DFT results

Ca5SnTe6 in C2/m, at 300 K
functional: r2SCAN+rVV10
cutoff frequency for 50% of the phonon heat transport: 39 cm^-1
cutoff frequency for 90% of the phonon heat transport: 73 cm^-1

chalcopyrite CdSnP2 in I-42d, at 600 K
functional: r2SCAN+rVV10
cutoff frequency for 50% of the phonon heat transport: 37 cm^-1
cutoff frequency for 90% of the phonon heat transport: 94 cm^-1

CuCdAlS3 in Cm, at 300 K
functional: r²SCAN
cutoff frequency for 50% of the phonon heat transport: 32 cm^-1
cutoff frequency for 90% of the phonon heat transport: 114 cm^-1

hcp Ag, at 300 K
functional: r²SCAN
cutoff frequency for 50% of the phonon heat transport: 82 cm^-1
cutoff frequency for 90% of the phonon heat transport: 121 cm^-1

LiSr3Be3(BO3)3F4 in R3m, at 300 K
functional: r²SCAN
cutoff frequency for 50% of the phonon heat transport: 63 cm^-1
cutoff frequency for 90% of the phonon heat transport: 336 cm^-1

Co(IO3)2 in P21, at 600 K
functional: r²SCAN
cutoff frequency for 50% of the phonon heat transport: 41 cm^-1
cutoff frequency for 90% of the phonon heat transport: 108 cm^-1

Sr3InCrO6 in R-3c, at 600 K
functional: r2SCAN+U
cutoff frequency for 50% of the phonon heat transport: 66 cm^-1
cutoff frequency for 90% of the phonon heat transport: 188 cm^-1

rhombohedral YOCl, at 600 K
functional: r2SCAN+rVV10
cutoff frequency for 50% of the phonon heat transport: 76 cm^-1
cutoff frequency for 90% of the phonon heat transport: 157 cm^-1